DFT results

Formula; Space group; Theory; Density [g/cm³]; Cohesive energy [eV/atom]
lithium magnesium germanate; I-4m2; r2SCAN; 4.21; 4.79